Simulation summary

Calculations on Sr4Ir4Ga2SiGe (No. 107) with r²SCAN+SOC yield a calculated E_gap of 0.00 eV. Calculations on Ba4Mg3Cd (No. 123) with DFT-PBEsol yield a mean density of states in a window of roughly ±0.2 eV centred on EF of 0.807 states/eV per atom, an isotropic shear modulus μ (Hill approximation) of 10.95 GPa, an E_Hill of 27.58 GPa, a C11 of 25.62 GPa, a C12 of 15.57 GPa and a C13 of 16.26 GPa.